Crystal & System & Functional & Remark & Isotropic ⁷³Ge hyperfine constant [MHz] & b(⁷³Ge) (hyperfine tensor with A∥ = a + 2b) [MHz] \\
\hline
diamond-cubic germanium & point defect Y_Ge, at the measured lattice, charge 0, spin 1/2, about C3v symmetry, nucleus: Ge with 4 Ge at 2.43 to 2.61 Å and 1 Y at 2.92 Å, 5.68 Å from the atom with the most spin, mean of 3 alike & r2SCAN on HSE06 geometries & this charge is never the stable one; probably depends on the cell's size; sensitive to the k-mesh; the isotropic part lacks core polarization & -6.67 & -1.82 \\